DFT results

## free-standing 4-cation-layer (0001) slab of hexagonal P-3m1 La2O3, Miller-indexed on a 3.9 × 3.9 × 6.1 Å cell, 2×2 surface supercell, 3 × (O → NH) on each face per 53 Å² cell
r2SCAN+rVV10 results
remark: not checked against measurements
average bond length in cation layer 1 from the surface (averaged over both surfaces): 2.482 Å
average bond length in cation layer 2 from the surface (averaged over both surfaces): 2.444 Å

## free-standing HfO2 slab (parent phase: antipolar orthorhombic Pbca, orientation: (010), cation layers: 6), 2 adsorbed HF per face per 50 Å² surface unit cell, indices based on a 10.0 × 5.2 × 5.0 Å unit cell
r2SCAN+rVV10 results
remark: not checked against measurements
average bond length in cation layer 1 from the surface (averaged over both surfaces): 2.096 Å
average bond length in cation layer 2 from the surface (averaged over both surfaces): 2.131 Å
average bond length in cation layer 3 from the surface (averaged over both surfaces): 2.132 Å

## free-standing (111) slab of nonpolar orthorhombic (Pbcn) Hf0.5Zr0.5O2 with 8 cation layers, Miller indices referred to a 4.9 × 5.7 × 5.2 Å cell, alternating Hf and Zr planes, clean surface
r2SCAN+rVV10 results
remark: not checked against measurements; it may have no barrier to the lower form; only metastable
average bond distance in metal layer 1 counting from the face with the higher vacuum energy: 2.052 Å
average bond distance in metal layer 2 counting from the face with the higher vacuum energy: 2.088 Å
average bond distance in metal layer 3 counting from the face with the higher vacuum energy: 2.088 Å
average bond distance in metal layer 4 counting from the face with the higher vacuum energy: 2.089 Å
average bond distance in metal layer 5 counting from the face with the higher vacuum energy: 2.090 Å
average bond distance in metal layer 6 counting from the face with the higher vacuum energy: 2.088 Å

## a free-standing (100) film of 8 cation layers cut from rock salt (Fm-3m) GaN, 2×2 cell, with 3 H2O taken up on each face per 36 Å² cell
r2SCAN+rVV10 results
remark: not checked against measurements; it may have no barrier to the lower form; only metastable
average bond length in cation layer 1 from the surface (averaged over both surfaces): 2.049 Å
average bond length in cation layer 2 from the surface (averaged over both surfaces): 2.092 Å
average bond length in cation layer 3 from the surface (averaged over both surfaces): 2.107 Å
average bond length in cation layer 4 from the surface (averaged over both surfaces): 2.107 Å